Calculated properties

Calculations on a (100) slab of HfZrO4 (HZO) in Pmmn (5.4 Å thin film) with DFT (PBEsol) yield an E_vac − E_CBM of 2.17 eV.
With HSE06@PBE, we obtain for the (001) surface of AlTaO4 in P2/c (4.9 Å film) an E_vac − E_CBM of 3.44 eV.